DFT results

Task: estimate the DFT (r2SCAN) result for monoclinic AgRuY3 in C2/m.
Answer: resistivity × MFP, worst axis 30.8 ×10⁻¹⁶ Ω m²

Task: estimate the DFT (r2SCAN) result for monoclinic Ga2RuHf in P2_1/m.
Answer: resistivity × MFP, worst axis 30.7 ×10⁻¹⁶ Ω m²

Q: What does DFT (r2SCAN) give for tetragonal Ag2ScLa in P4/mmm?
A: The resistivity × MFP, worst axis is 18.3 ×10⁻¹⁶ Ω m².

Task: estimate the DFT (r2SCAN) result for Y2CoRu3Si4 in P-4m2.
Answer: resistivity × MFP, worst axis 15.7 ×10⁻¹⁶ Ω m²

Q: What does DFT (r2SCAN) give for trigonal AlNbTiC in P-3m1?
A: The resistivity × MFP, worst axis is 154 ×10⁻¹⁶ Ω m².

Q: What does DFT (r2SCAN) give for orthorhombic Ga5InSc6 in Immm?
A: The resistivity × MFP, worst axis is 23.9 ×10⁻¹⁶ Ω m².

Q: What does DFT (r2SCAN) give for tetragonal NiSrSi3 in I4mm?
A: The resistivity × MFP, worst axis is 21.8 ×10⁻¹⁶ Ω m².

Q: What does DFT (r2SCAN) give for Sr2Ag2In in C2/c?
A: The resistivity × MFP, worst axis is 28.9 ×10⁻¹⁶ Ω m².